First-principles data

## reaction SiHCl3* → SiHCl2* + Cl* on Si-terminated CoSi2(111) precovered with 2.7 Me-amd per nm², 1.49 nm² cell, Me-amd: N,N'-dimethylacetamidinate
rev-vdW-DF2 results
remark: the layer has a lower arrangement that the search missed; the barrier may be too low, as DFT didn't follow the whole path
Si-Cl distance in the transition state (breaking bond): 2.54 Å
magnitude of the transition state's imaginary frequency (rigid slab): 171 cm-1
net Bader charge on the adsorbate in the transition state: -0.75 e
zero-point correction to the forward barrier: -0.08 eV